1. sphalerite-type GaN with Be and Ge occupying 16.7% and 16.7% of the cation sublattice, respectively, stress-free, Ga₃₂Be₈Ge₈N₄₈ SQS supercell, one configuration: r2SCAN+rVV10 (remark: not checked against measurements) energy relative to the wurtzite phase -12.3 meV per formula unit
2. layered hexagonal (held flat) GaN with Mg on 12.5% of the cation sites and Ge on 12.5% of the cation sites, stress-free, one quasi-random Ga36Mg6Ge6N48 cell: HSE06 on r2SCAN+rVV10 geometries (remark: not checked against measurements) energy relative to the wurtzite phase 419.5 meV per formula unit